According to LC-ωPBE-D3(BJ)/SMD//B3LYP-D4, the breaking of the Si-N bond of the SiN_x model cluster Si(NH2)3-NHSi(OH)3 by the HF/H3O⁺ pair in water (associative route in 1 M pre-associated etchant with 3 extra explicit solvent waters) (remark: this method missed its lab check) has a relative Gibbs energy of intermediate 4 (adduct, 25 °C, separated reactants taken as zero) of -160.3 kJ mol⁻¹, a free energy of TS5 (2 H transfers) relative to isolated reactants at 25 °C of -93.2 kJ mol⁻¹, a ΔG(INT5, adduct) at 25 °C relative to separated reactants of -127.4 kJ mol⁻¹, a Gibbs energy of the sixth transition state relative to the separated reactants (2 H transfers, 25 °C) of -119.8 kJ/mol, a free energy of the sixth intermediate, an adduct, with respect to the isolated reactants at 25 °C of -151.4 kJ mol⁻¹ and a relative Gibbs energy of adduct IM7 at 25 °C (separated reactants = 0) of -139.1 kJ mol⁻¹.